DFT results

Al1 Ga1 N3 Sc1 (I4mm) was studied in DFT-PBE, where its calculated energy band gap equals 0.8 eV.
Within MACE-MPA-0 (machine-learned potential), Co1 Ge2 Ni1 Pd2 Si2 (Pm) is found to have a volume of 14 Å3/atom.